Computed values

(110)-oriented MgF<sub>2</sub> surface, ligand transfer F* + SiHCl(CH3)2 → H* + SiFCl(CH3)2, which hands H to a top Mg atom (originally bonded to 5 F), 1.58 nm² cell / r2SCAN+rVV10 (remark: the ligand ends on another atom) / product-state H-Mg distance between the atoms intended to bond: 3.52 Å